At the harmonic transition-state theory on RPBE//rev-vdW-DF2 level, the reaction Ru(acac)3* → Ru(acac)2* + acac* on Ru(0001) precovered with 7.5 H per nm² (1.59 nm² cell, acac: acetylacetonate) (remark: any barrier to entering the layer is left out; DFT didn't follow the whole path; may be too fast, as any rise to the separated fragments isn't counted) shows a log₁₀ of the reaction probability per gas-surface collision at 300 °C, without blocking by the layer of -26.1.

At the LAK ΔSCF on r2SCAN geometries level, an O atom (of a hydroxyl; neighbours Ga at 1.85 Å (which has 4 O), Ga at 2.14 Å (5 O); H at 0.992 Å; 0.99 Å from the defect) at interstitial H (charge +1; as a hydroxyl; nearest metals Ga at 2.3 Å, Ga at 2.6 Å, In at 2.8 Å, In at 3.1 Å and In at 3.1 Å) in amorphous InGaZnO4 (cooled at 3 K/ps) (remark: a learned potential made the glass; without the cell's charged background, about 0.2 eV higher per unit of positive charge) shows an O 1s core-level binding energy shift relative to the O average in the defect-free film of 1.57 eV.

At the r2SCAN+rVV10 level, a surface O atom (bonded to H and Si, and to Mg of the adsorbate; 0.2 Å above the adsorbate-free surface's top heavy atom) beside intact adsorbed MgCp2 on (101) surface of α-cristobalite SiO2 with a single-silanol density of 4.9 nm⁻² (areal coverage of 0.61 per square nanometer) (remark: partly dissociated, with a bond stretched by over 18%) shows a r(O-H) of 0.99 Å, a r(O-Si) of 1.65 Å and a distance from surface O to the bonded Mg atom of the adsorbate of 2.04 Å.

At the r2SCAN ΔSCF on r2SCAN+rVV10 geometries level, a surface Hf atom (bonded to 4 O and 3 Cl; 2.1 Å below the surface's top heavy atom; one of 3 alike) of chlorinated monoclinic HfO2(-111), with 2.3 terminal Cl and 6.9 bridging Cl per nm² (remark: its lab check passed, but had no case like this; its calibration, in a metal, may not carry over; less sure for a transition metal in a compound) shows a Hf 4f7/2 XPS binding energy on the vacuum scale with single-line experimental calibration of 23.29 eV.

According to r2SCAN+rVV10, the band of the Sb-H stretch of SbH2 bonded to Si (2 modes per cell) at the reacting site after the step SbH3(g) → SbH2* + H* (at two bonded surface atoms (bare Si and bare Si)) on otherwise H-covered Si(110) (1.3 nm² cell) (remark: the product may have lower forms) has an intensity-weighted mean harmonic frequency of 1925 cm-1, a band position with Morse anharmonic correction of 1853 cm-1 and a harmonic frequency with H replaced by D of 1367 cm-1.

According to r²SCAN, a Zn atom (bonded to 4 O; 2.59 Å from the defect) at an O vacancy holding two H (charge +2; as one H on metal and a hydroxyl; the missing O was bonded to 2 In and 2 Zn; nearest metals In at 2.0 Å, Zn at 2.5 Å, In at 2.8 Å, Zn at 3.1 Å and Zn at 3.5 Å) in amorphous 1:1:2 indium-gallium-zinc oxide (remark: not checked against measurements; a learned potential made the glass; without the cell's charged background, about 0.2 eV higher per unit of positive charge; with the core hole its sign may differ) has an initial-state Zn 1s binding energy relative to the average for zinc in the defect-free film of 0.18 eV and a Zn 1s binding energy shift in the initial-state approximation, relative to the same atom without the defect of 0.42 eV.

According to r2SCAN+rVV10//rev-vdW-DF2, the elementary step AlI3* + * → AlI2* + I* on Mo(321) (remark: the same calculation in rev-vdW-DF2 missed its lab check; it probably has a faster way to split; no saddle, as the path falls straight to the products; a reactant or product has no intact minimum; further bonds break past the saddle) has an energy of the highest point on the proposed path relative to the gas-phase reactant of -5.58 eV.